Calculated properties

crystal, symmetry, case, theory, E_strained − E_unstrained [meV atom⁻¹], average in-plane stress (σ_xx + σ_yy)/2 (tensile > 0) [GPa]
Sb2Te3, "R-3m, rhombohedral", under biaxial strain of -1% in the (0001) plane, PBEsol+D3, 1.641, -0.794